{"compound": "VHfB₂", "space_group": "Amm2, #38", "method": "DFT-r2SCAN", "electrons per atom (filled shells, Hf 5d)": 3.0, "band centre from the Fermi level (filled shells, Hf 5d) [eV]": -2.74, "electrons per atom (filled shells, V 3d)": 3.8, "band centre from the Fermi level (filled shells, V 3d) [eV]": -1.80, "electrons per atom (filled shells, B 2p)": 2.6, "band centre from the Fermi level (filled shells, B 2p) [eV]": -3.92}